[r²SCAN] Y2Pd2PBiO2 (P4mm, #99) (remark: without LO-TO splitting): top optical phonon = 516 cm⁻¹
[r²SCAN] Ru2RhAl3 (Cmmm, #65) (remark: without LO-TO splitting): top optical phonon = 348 cm⁻¹